Calculations on Ce4TeSe3Cl4 (space group I4mm) with GAM yield a computed electronic band gap of 0.00 eV. Calculations on Ta on the Mo site (Ta_Mo) in W3MoSe4Te4 (space group P-6m2) (1 in 4) with rev-vdW-DF2 (remark: doubtful: it includes the strain energy of another functional's geometry) yield a ΔE_sub of -0.91 eV. Calculations on neutral antisite Ca on the Pt sublattice (Ca_Pt) in Ca2PtNiN (space group P4/mmm) (30-atom cell) with vdW-DF yield a mean density of states in a window of roughly ±0.4 eV centred on E_F of 0.474 states/eV per atom. With HSE06, we obtain for the (11-20) surface of V4Cr2Mn3 (space group P-3m1) (8.0 Å film) a computed electronic band gap of 0.00 eV.